Calculated properties

## W2SeTe3 (space group Pmc21)
r²SCAN+rVV10 results
lattice parameter a: 3.477 Å
lattice constant b: 6.018 Å
c-axis lattice parameter: 14.07 Å
calculated density: 9.355 g/cm³
mean nearest-neighbor separation: 2.628 Å
average interlayer distance d: 7.036 Å

## ClHOSr (space group P6_3mc)
r²SCAN results
lattice parameter a: 4.152 Å
c-axis lattice parameter: 9.942 Å

## Ba3Fe2O8 (space group R-3m)
r²SCAN results
lattice parameter a: 5.713 Å
c-axis lattice parameter: 21.47 Å
calculated density: 5.350 g/cm³
mean nearest-neighbor separation: 1.930 Å
average distance between Fe and its 4 nearest neighbours: 1.717 Å

## PPd2 (space group Cmc2_1), Te dopant on a P site (9-fold site), 8.33% Te
GGA-PBEsol results
lattice parameter a: 3.237 Å
lattice constant b: 16.75 Å
c-axis lattice parameter: 6.432 Å
⟨d⟩ from the doped site to its 9 NNs: 2.694 Å
atomic volume change ΔΩ/Ω0: 2.293 %

## chrome carbide (Cr3C2) (space group Cmcm), Co dopant on a Cr site (site 1 of 2), 1 in 18
r²SCAN results
lattice parameter a: 2.804 Å
lattice constant b: 9.152 Å
c-axis lattice parameter: 6.847 Å
⟨d⟩ from the doped site to its 4 NNs: 1.916 Å
atomic volume change ΔΩ/Ω0: -0.332 %

## Fe2Pt (space group Fd-3m), Ag dopant on a Pt site, 1 in 8
r²SCAN results
lattice parameter a: 6.795 Å
⟨d⟩ from the doped site to its 16 NNs: 2.854 Å
atomic volume change ΔΩ/Ω0: 0.765 %

## orthorhombic iron disilicide, Cl dopant on a Si site (site 1 of 2), 1 in 16
r²SCAN results
lattice parameter a: 9.946 Å
lattice constant b: 7.816 Å
c-axis lattice parameter: 7.758 Å
⟨d⟩ from the doped site to its 9 NNs: 2.550 Å
atomic volume change ΔΩ/Ω0: 2.806 %

## Mn2NbV, (110) surface slab, about 10 Å thick
GGA-PBEsol results
lattice parameter a: 4.153 Å
lattice constant b: 5.874 Å
mean nearest-neighbor separation: 2.452 Å
thickness d from the bottommost to the topmost atom: 8.511 Å